{"formula": "Si6GeCSn4", "sg": "Pmn21, orthorhombic", "case": "m/n superlattice, m = 2, n = 2", "xc": "PBEsol", "mean separation ⟨d⟩ between carbon and its 4 closest neighbors [Å]": 2.064}